Calculated properties

formula	space group	case	functional	remark	result
Au₂AgZn	P4/mmm	-	r2SCAN+D3(BJ)	doubtful: it includes the strain energy of another functional's geometry	ΔEf -0.16 eV atom⁻¹
HfZr₂PtSe₈	P1	-	rev-vdW-DF2	-	ΔEf -1.07 eV atom⁻¹
Mn₂Cl₂BrI	R3m	+0.5% [0001] uniaxial strain	rev-vdW-DF2	-	electron band mass 2.09 m_0
FeB-type TiSi	Pnma	-	PBEsol+DMFT	-	maximum PM-phase persistent d-shell moment 0.073 Bohr magnetons; largest instantaneous d-shell magnetic moment 1.638 Bohr magnetons; quasiparticle mass enhancement 1/Z 1.138
Cd₂Zn₅Te₇	R3m	-	r²SCAN	-	hole conductivity effective mass (directional harmonic mean) 0.261 m_0
LaCoSn₆	P4/mmm	-	r²SCAN	-	density 7.185 g/cm3; mean distance to the closest neighbouring atom 2.879 angstrom; lattice parameter along the a axis 4.470 angstrom; lattice constant c 10.53 angstrom; mean first-shell distance at the Sn site 3.066 angstrom
CaVIrGe₂	I-4m2	-	PBEsol	-	magnetization M 0.13 μB/atom
AlAsSiS	P3m1	+1% isotropic strain within the (0001) plane	optB88-vdW	-	hole conductivity effective mass (directional harmonic mean) 0.514 m_0